Computed values

r2SCAN ΔSCF on r2SCAN+rVV10 geometries predicts that a Cl atom (bonded to Nb; Cl-Nb 2.32 Å; one of 2 alike) of intact adsorbed NbCl5 on (1̄11)-oriented monoclinic HfO₂ after surface hydroxylation (2.3 × 10¹⁴ terminal and 2.3 × 10¹⁴ bridging OH groups/cm²) (surface coverage 0.76 nm⁻²) (remark: its lab check passed, but had no case like this; a bond of the surface opens) has a Cl 2p3/2 BE (vs. E_vac of the adsorbate-free surface, one-point calibration to experiment) of 204.00 eV.

r2SCAN ΔSCF on r2SCAN+rVV10 geometries gives a surface Cl atom (bonded to Mg of the adsorbate; 0.5 Å above the adsorbate-free surface's top heavy atom) beside reacted MgCp2 (turned into C10H10ClMg (with Cl from the slab, on Cl and Si)) on Si0.5Ge0.5(100)-(2×1), with one Cl on each dimer atom (coverage 0.82 per nm²) (remark: its lab check passed, but had no case like this; one random arrangement of the alloy; other products may be lower) a Cl 2p3/2 BE (vs. E_vac of the adsorbate-free surface, one-point calibration to experiment) of 203.14 eV.